{"formula": "Bi4MnFe7O18", "sg": "P1", "xc": "DFT (r2SCAN)", "net spin moment [μB per atom]": 0.03}
{"formula": "ferrous chloride (FeCl2)", "case": "2D sheet, constrained to the MgCl2 lattice", "xc": "AM05", "net spin moment [μB per atom]": 1.33}
{"formula": "CCr3N4Ta2", "sg": "#38", "xc": "DFT (PBE)", "net spin moment [μB per atom]": 0.09}
{"formula": "tetragonal perovskite SRO", "sg": "#140", "xc": "DFT (PBEsol)", "net spin moment [μB per atom]": 0.34, "experiment": "SrRuO3 (orthorhombic): saturation moment per atom 0.28 μB (low temperature)"}
{"formula": "NiBr3", "sg": "R-3", "xc": "DFT-LDA", "net spin moment [μB per atom]": 0.25}
{"formula": "VCo2Sn", "sg": "Fm-3m", "xc": "DFT (PBE)", "net spin moment [μB per atom]": 0.75, "experiment": "saturation moment per atom 0.3 μB (L2_1)"}
{"formula": "Fe3Ni8Pt", "sg": "#47", "xc": "DFT (PBEsol)", "net spin moment [μB per atom]": 1.16}
{"formula": "OSeV", "sg": "#31", "xc": "r2SCAN+rVV10", "net spin moment [μB per atom]": 0.46}
{"formula": "fcc nickel", "xc": "optB86b-vdW", "net spin moment [μB per atom]": 0.61, "experiment": "saturation moment per atom 0.6 μB (fcc)"}
{"formula": "AuMnSb", "sg": "P4/nmm", "xc": "PW91", "net spin moment [μB per atom]": 1.14}
{"formula": "AsMn2P", "sg": "#31", "case": "ε_biax = -1.5% in the (001) plane", "xc": "DFT (PBE)", "net spin moment [μB per atom]": 0.73}
{"formula": "Co3Cu", "sg": "#166", "xc": "DFT (PBE)", "net spin moment [μB per atom]": 1.21}
{"formula": "Cr2O4Pt", "sg": "#74", "xc": "PBE+U", "net spin moment [μB per atom]": 0.96}
{"formula": "O8Ti3V", "sg": "#115", "case": "5 GPa", "xc": "LAK", "net spin moment [μB per atom]": 0.08}
{"formula": "iron carbide (Fe3C)", "sg": "#62", "case": "ε_biax = -0.8% in the (001) plane", "xc": "revPBE", "net spin moment [μB per atom]": 1.37, "experiment": "unstrained Fe3C (cementite, Pnma): saturation moment per atom 1.2 μB (291 K, average per Fe atom at 18 C)"}
{"formula": "manganese ditelluride (MnTe2)", "sg": "#205", "case": "ε_biax = -1.5% in the (110) plane", "xc": "DFT (PBE)", "net spin moment [μB per atom]": 1.02}